When antipolar orthorhombic (Pbca) Hf0.5Zr0.5O2 with Sn on 6.25% of the cation sites (clamped to the polar phase's (111) plane at 0% biaxial strain, in its own lowest orientation, one quasi-random Hf15Zr15Sn2O64 cell) is calculated with DFT (LDA) (remark: not checked against measurements), the shortest edge of the pseudocubic cell is 4.978 Å, the middle edge of the pseudocubic cell is 5.018 Å and the longest edge of the pseudocubic cell is 5.196 Å.
We ran DFT (LDA) on antipolar o-ZrO2 (Pbca) with 6.25% of cation sites occupied by La and 6.25% by Ta (clamped to the polar phase's (001) plane at -2% biaxial strain, in its own lowest orientation, one quasi-random Zr28La2Ta2O64 cell) (remark: not checked against measurements) and found that its shortest edge of the pseudocubic cell is 4.951 Å, its middle edge of the pseudocubic cell is 5.125 Å and its longest edge of the pseudocubic cell is 5.233 Å.
When Pbcn-phase HfO2 with Sr and Ta substituting 3.12% and 6.25% of the cations, respectively (stress-free, one quasi-random Hf29Ta2SrO64 cell) is calculated with DFT-PBEsol (remark: not checked against measurements), the shortest edge of the pseudocubic cell is 4.916 Å, the middle edge of the pseudocubic cell is 5.203 Å and the longest edge of the pseudocubic cell is 5.717 Å.
When tetragonal P42/nmc HfO2 with Na substituting 6.25% of the cation sites and charge-compensating vacancies on 4.69% of the O sites (stress-free, one quasi-random Hf30Na2O61 cell) is calculated with DFT (r2SCAN) (remark: not checked against measurements; the tetragonal cell is distorted, and is tetragonal only on average), the shortest edge of the pseudocubic cell is 5.090 Å, the middle edge of the pseudocubic cell is 5.098 Å and the longest edge of the pseudocubic cell is 5.132 Å.